We ran rev-vdW-DF2 on a cluster of 5 Bi atoms on the 2×1-reconstructed Si(100) surface with one H adsorbed on each dimer atom (lowest-energy isomer identified, without surface reaction) (remark: the same calculation in r2SCAN+rVV10 missed its lab check) and found that its cohesive energy per atom of the adsorbed cluster, including its bonding to the surface, vs. free atoms (positive = bound) is 2.24 eV.
When a Hf atom (in C2H8GaHfO3; bonded to 3 O, and to 2 O of the surface) of the adsorbed product of the step Hf-O-H* + GaMe3 → Hf-O-GaMe2* + CH4 (earlier: HfCl4 binds at O-H and loses Cl as HCl, then H2O replaces the grafted group's Cl with OH, releasing HCl (three times)) on α-cristobalite SiO2(101) with 4.9 single silanols per nm² (coverage 0.61 per nm²) is calculated with HSE06 ΔSCF on r²SCAN+rVV10 geometries (remark: its lab check passed, but had no case like this; its calibration, in a metal, may not carry over; the product may have lower forms; less sure for a transition metal in a compound), the Hf 4f7/2 core ionization energy (relative to the vacuum level of the surface with no adsorbate, calibrated using one experimental peak) is 22.64 eV.
We ran ωB97M-V//ωB97X-D3(BJ) on the gas-phase ion-pair formation e⁻ + LuMe2 → LuMe⁺ + CH3⁻ + e⁻ (remark: not checked against measurements) and found that its minimum energy thermochemically required for the reaction at 0 K is 8.60 eV.
When Si(nPr)(OMe)3 adsorbed on Mo(110), with half a layer of O in threefold hollows (2×1) (adsorbed as the whole molecule, 0.55 per square nanometre) is calculated with r²SCAN+rVV10, the min. d(O–Mo), adsorbate O to surface Mo is 2.42 Å, the largest Si-O bond length change, adsorbed minus free molecule is 0.049 Å and the largest C-O bond length change, adsorbed minus free molecule is 0.041 Å.